Computed values

Formula; Symmetry; System; Method; Remark; Highest optical phonon frequency at Γ [cm-1]
orthorhombic AuCu2Al; Pmmm, #47; -; PBEsol; without LO-TO splitting; 291
orthorhombic YNiB2; Amm2, #38; at 4 GPa; MACE-MPA-0 (machine-learned potential); without LO-TO splitting; 932
Mg2SrS3; P-3m1; -; WC; without LO-TO splitting; 359
rhombohedral As2SSe2; R-3m, #166; -3% biaxial strain in the (0001) plane; CHGNet 0.3.0+D3(BJ) (machine-learned potential); without LO-TO splitting; 264